Calculated properties

Formula, Space group, Theory, Result, expt.
monoclinic KH₂PO₂, C2/c, PBE, mass per unit volume 1.86 g cm⁻³; cohesion energy 3.86 eV per atom, -
CsNaS, P4/nmm, r2SCAN, mass per unit volume 3.44 g cm⁻³; signed distance to the hull of all other phases (positive above) -44 meV atom⁻¹; cohesion energy 2.86 eV per atom, -
orthorhombic Ca₂SiSe₄, Pnma, r2SCAN, mass per unit volume 3.54 g cm⁻³; signed distance to the hull of all other phases (positive above) 1 meV atom⁻¹; cohesion energy 4.26 eV per atom, -
tetragonal TlPbLaSe₆, I4cm, r2SCAN, mass per unit volume 6.58 g cm⁻³; cohesion energy 3.54 eV per atom, -
rhombohedral Bi₇Te₄S₃, R3m, r2SCAN, mass per unit volume 7.53 g cm⁻³; signed distance to the hull of all other phases (positive above) 45 meV atom⁻¹; cohesion energy 2.67 eV per atom; density of states at the Fermi energy 0.21 per eV per atom, -
TaN, P-62m, PBE, mass per unit volume 14.05 g cm⁻³; signed distance to the hull of all other phases (positive above) -90 meV atom⁻¹; cohesion energy 7.87 eV per atom; density of states at the Fermi energy 0.09 per eV per atom, "density 14.1 g/cm³ (hexagonal, directly measured, not X-ray density), cohesive energy 7.8 eV per atom (hexagonal, atomization enthalpy at 298 K, thermochemical cycle)"
RbZn4P3, P4/mmm, r2SCAN, mass per unit volume 4.43 g cm⁻³; signed distance to the hull of all other phases (positive above) -19 meV atom⁻¹; cohesion energy 2.50 eV per atom, -
rhombohedral Cu₄Mn₃O₈, R3̄m, PBE, mass per unit volume 5.48 g cm⁻³; signed distance to the hull of all other phases (positive above) 42 meV atom⁻¹; cohesion energy 4.52 eV per atom, -